clean Ge(111)-2×2 with adatoms, reaction H2Se(g) → SeH* + H* (dissociative adsorption; SeH goes to the Ge adatom and H to the Ge rest atom) at an adatom and the nearest rest atom (bare Ge and bare Ge), 1.66 nm² cell / transition-state theory on r²SCAN+rVV10 (remark: this method missed its lab check on barriers) / log10 of the rate of crossing the barrier in s⁻¹ (from the gas at 1 Torr, per free site, 300 °C): 4.0 / log10 of the rate of crossing the barrier in s⁻¹ (from the gas at 1 Torr, per free site, 400 °C): 3.7 / log10 of the rate of crossing the barrier in s⁻¹ (from the gas at 1 Torr, per free site, 500 °C): 3.5
clean Si(111)-2×2 with adatoms, reaction SiH2I2(g) → SiH2I* + I* (dissociative adsorption; SiH2I goes to the Si rest atom and I to the Si adatom) at an adatom and the nearest rest atom (bare Si and bare Si), 1.54 nm² cell / transition-state theory on HSE06-D3(BJ)//r²SCAN+rVV10 (remark: r2SCAN+rVV10 missed its lab check on barriers) / log10 of the rate of crossing the barrier in s⁻¹ (from the gas at 1 Torr, per free site, 400 °C): 4.2 / log10 of the rate of crossing the barrier in s⁻¹ (from the gas at 1 Torr, per free site, 600 °C): 3.4 / log10 of the rate of crossing the barrier in s⁻¹ (from the gas at 1 Torr, per free site, 800 °C): 2.9 / log10 of the rate of crossing the barrier in s⁻¹ (from the gas at 1 Torr, per free site, 1000 °C): 2.6 / log10 of the rate constant of crossing the barrier in s⁻¹ (from the adsorbed state, 400 °C): 9.8 / log10 of the rate constant of crossing the barrier in s⁻¹ (from the adsorbed state, 600 °C): 10.4